DFT (r2SCAN) run on Na2ZnB6O11 (C2/c), at 300 K finished: phonon thermal diffusivity = 0.48 mm²/s, anharmonic phonon line width in % of frequency (heat-capacity-weighted average) = 6.4
r2SCAN+SOC run on Na3V(BO3)(PO4) (#11) finished: V orbital moment for magnetization along [1 0 −0.47] = -0.040 μB
r2SCAN+rVV10 run on TbHg(100) (Pm-3m) on MgAl2O4(100) (Fd-3m) (remark: this method failed a lab check: work of separation) finished: work of separation = 2.04 J/m2
HSE06+SOC run on TiRuRhGa (F-43m), holes finished: (S²σ/τ)_max at T = 300 K = 6.9 ×10¹⁰ W/(m K² s), (S²σ/τ)_max at T = 600 K = 17 ×10¹⁰ W/(m K² s), (S²σ/τ)_max at T = 900 K = 32 ×10¹⁰ W/(m K² s)